[DFT (r2SCAN)] PrReOsB2 (F222) (remark: 4f levels left out): calculated E_gap = 0.00 eV